Calculated properties

bare, unpassivated (10-10) AlN, N atom (in C10H24N3W; bonded to C and W, and to Al of the surface) of reacted W(NtBu)2(NMe2)2 (split into C10H24N3W (on Al and N) and C2H6N (on Al)), surface coverage 0.59 nm⁻² by PBEsol ΔSCF on r²SCAN+rVV10 geometries (remark: its lab check passed, but had no case like this; other products may be lower) => core-level N 1s binding energy (from the vacuum level of the adsorbate-free surface, calibrated to one measured line) 402.76 eV, core-level N 1s binding-energy shift (relative to the substrate's own line) 1.41 eV
bare β-Si3N4(10-10), surface N atom (bonded to 2 Si, and to Si of the adsorbate; level with the adsorbate-free surface's top heavy atom) beside reacted SiH4 (split into SiH3 (on N) and H (on Si)), coverage 0.76 per nm² by HSE06 ΔSCF on r²SCAN+rVV10 geometries (remark: its lab check passed, but had no case like this; other products may be lower) => core-level N 1s binding energy (from the vacuum level of the adsorbate-free surface, calibrated to one measured line) 403.14 eV, core-level N 1s binding-energy shift (relative to the substrate's own line) -0.44 eV
hydroxylated (001) face of monoclinic-phase HfO2 bearing 7.6 bridging OH groups per square nanometer, N atom (in C11H24N3Zr; bonded to 2 C and Zr, and to Hf of the surface) of reacted ZrCp(NMe2)3 (turned into C11H24N3Zr (with H from the slab, on Hf and O)), surface coverage 0.95 nm⁻² by r²SCAN ΔSCF on r²SCAN+rVV10 geometries (remark: its lab check passed, but had no case like this; other products may be lower) => core-level N 1s binding energy (from the vacuum level of the adsorbate-free surface, calibrated to one measured line) 402.95 eV
clean Al(111) surface, N atom (bonded to 2 H and N) of intact adsorbed N2H4, surface coverage 0.91 nm⁻² by r²SCAN ΔSCF on r²SCAN+rVV10 geometries (remark: its lab check passed, but had no case like this) => core-level N 1s binding energy (from the Fermi level, calibrated to one measured line) 400.31 eV
hydroxylated anatase TiO2(001), with 4.7 terminal OH per nm², N atom (in C8H26N4Zr; bonded to H, 2 C and Zr; donating an H bond to O; one of 2 alike) of reacted Zr(NMe2)4 (turned into C8H26N4Zr (with H2 from the slab, on O)), coverage 0.78 per nm² by r²SCAN ΔSCF on r²SCAN+rVV10 geometries (remark: its lab check passed, but had no case like this; the real surface's full reconstruction is left out; other products may be lower) => core-level N 1s binding energy (from the vacuum level of the adsorbate-free surface, calibrated to one measured line) 404.98 eV
α-cristobalite SiO2(101) with 4.9 F per nm², N atom (bonded to 2 C and Sn, and to Si of the surface) of intact adsorbed Sn(NMe2)4, coverage 0.61 per nm² by PBEsol ΔSCF on r²SCAN+rVV10 geometries (remark: its lab check passed, but had no case like this) => core-level N 1s binding energy (from the vacuum level of the adsorbate-free surface, calibrated to one measured line) 405.47 eV
hydroxylated (001) face of monoclinic-phase ZrO2 bearing 7.5 bridging OH groups per square nanometer, N atom (in C6H18N3Zr; bonded to 2 C and Zr, and to Zr of the surface) of the adsorbed product of the step O-H* + Zr(NMe2)4 → O-Zr(NMe2)3* + HNMe2, surface coverage 0.93 nm⁻² by HSE06 ΔSCF on r²SCAN+rVV10 geometries (remark: its lab check passed, but had no case like this; the product may have lower forms) => core-level N 1s binding energy (from the vacuum level of the adsorbate-free surface, calibrated to one measured line) 402.91 eV
(111)-oriented TiN with one NH on every N site of the next growth layer, surface N atom (bonded to H and 3 Ti, and to Zr of the adsorbate; 0.1 Å above the adsorbate-free surface's top heavy atom; one of 2 alike) beside the adsorbed product of the step N-H* + Zr(NMe2)4 → N-Zr(NMe2)3* + HNMe2, surface coverage 1.08 nm⁻² by PBEsol ΔSCF on r²SCAN+rVV10 geometries (remark: its lab check passed, but had no case like this; an idealized termination; the product may have lower forms) => core-level N 1s binding energy (from the Fermi level, calibrated to one measured line) 397.01 eV, core-level N 1s binding-energy shift (relative to the substrate's own line) -0.42 eV
clean Cu(111) surface, N atom (bonded to 2 C and Si) of intact adsorbed SiMe(NMe2)3, surface coverage 1.14 nm⁻² by RPBE ΔSCF on r²SCAN+rVV10 geometries (remark: its lab check passed, but had no case like this; the hole is probably overscreened in this small cell; a charge-transfer final state, so the main line may lie higher) => core-level N 1s binding energy (from the Fermi level, calibrated to one measured line) 399.82 eV
(111) face of germanium whose topmost atoms each carry a single hydrogen atom, N atom (in C6H18HfN3; bonded to 2 C and Hf; one of 3 alike) of the adsorbed product of the step Ge-H* + Hf(NMe2)4 → Ge-Hf(NMe2)3* + HNMe2, surface coverage 0.80 nm⁻² by PBEsol ΔSCF on r²SCAN+rVV10 geometries (remark: its lab check passed, but had no case like this; the product may have lower forms) => core-level N 1s binding energy (from the vacuum level of the adsorbate-free surface, calibrated to one measured line) 403.19 eV
Si0.5Ge0.5(100) with all dimers as OH–Si–Ge–H, alternating in orientation along the row, N atom (in C8H26N4Sn; bonded to H, 2 C and Sn; donating an H bond to O; N-C 1.46 Å, N-Sn 2.30 Å) of reacted Sn(NMe2)4 (turned into C8H26N4Sn (with H2 from the slab, on Ge)), surface coverage 0.82 nm⁻² by r²SCAN ΔSCF on r²SCAN+rVV10 geometries (remark: its lab check passed, but had no case like this; one random arrangement of the alloy; other products may be lower) => core-level N 1s binding energy (from the vacuum level of the adsorbate-free surface, calibrated to one measured line) 403.84 eV
surface-hydroxylated (0001) α-Al2O3 (areal density of bridging OH = 15.3 nm⁻²), N atom (in a molecule with no bond to the surface; bonded to H, C and Si; donating an H bond to O) of intact adsorbed SiH2(NHtBu)2, surface coverage 0.73 nm⁻² by HSE06 ΔSCF on r²SCAN+rVV10 geometries (remark: its lab check passed, but had no case like this) => core-level N 1s binding energy (from the vacuum level of the adsorbate-free surface, calibrated to one measured line) 402.45 eV
bare Ta(110), N atom (in NH; bonded to H, and to 4 Ta of the surface) of the adsorbed product of the step NH2* → NH* + H* (earlier: NH2 is adsorbed alone), coverage 0.81 per nm² by RPBE ΔSCF on r²SCAN+rVV10 geometries (remark: the product may have lower forms) => core-level N 1s binding energy (from the Fermi level, calibrated to one measured line) 397.38 eV
metal-insulator-metal stack (amorphous HfO2, TiN(001) electrodes), N atom (bonded to 3 Hf at 2.03 to 2.15 Å and 1 Ti at 2.14 Å; 0.1 Å from the defect's centre; 2.1 Å into the amorphous HfO2 from the electrode's outer plane) at an O vacancy (2.2 Å into the amorphous HfO2 from the electrode's outer plane) in a stack by r²SCAN ΔSCF (remark: atoms' shifts narrowly missed their lab check; one small model of the interface; the stack has a lower, rebuilt form; includes a wider rearrangement of the stack; atoms move off their sites) => core-level N 1s binding energy (from the Fermi level, calibrated to one measured line) 396.81 eV, core-level N 1s binding-energy shift (relative to the mean line inside the electrode without the defect) -0.32 eV
4H-SiC substrate with its polar faces covered by nitrided SiO2, N atom (bonded to 4 Si at 1.80 to 1.92 Å; 4.2 Å from the defect's centre; 1.0 Å into the amorphous SiO2 from the interface at the Si face (0001) of 4H-SiC) at an O vacancy (charge +2; 3.9 Å into the amorphous SiO2 from the interface at the Si face (0001) of 4H-SiC) in a stack by PBEsol ΔSCF on HSE06 geometries (remark: atoms' shifts narrowly missed their lab check; one small model of the interface; not converged with the cell's size) => core-level N 1s binding energy (from the valence band maximum of 4H-SiC, calibrated to one measured line) 398.95 eV
distorted form of the adsorbate-free c-TaN(100) surface, N atom (bonded to 3 Si, and to Ta of the surface) of intact adsorbed trisilylamine, surface coverage 0.65 nm⁻² by PBEsol ΔSCF on r²SCAN+rVV10 geometries (remark: its lab check passed, but had no case like this; the thin slab distorts; the surface is metastable, as it has a lower form; the slab is probably too thin, so it may be 0.4 eV off; at best metastable, as a reacted form is lower; a bond of the surface opens) => core-level N 1s binding energy (from the Fermi level, calibrated to one measured line) 398.58 eV, core-level N 1s binding-energy shift (relative to the substrate's own line) -0.06 eV